PET-MAD-S 1.6 (machine-learned potential) predicts that LaBi$_{2}$O$_{4}$Br (P4/mmm, No. 123) has a lattice thermal conductivity (κ$_{xx}$ + κ$_{yy}$ + κ$_{zz}$)/3 at 300 K of 4.577 W/(m K), an in-plane (⊥ c) lattice thermal conductivity at 300 K of 6.513 W/(m K), a phonon thermal conductivity along the c-axis at 300 K of 0.703 W/(m K) and a direction-averaged lattice contribution to the thermal conductivity at 300 K with every element isotopically pure of 4.588 W/(m K).
WC gives NaLiTlSb (R3m, No. 160) (remark: doubtful: it relaxed to a cell whose proportions differ from the given one's by over 8%) a V/N of 27 Å³ per atom.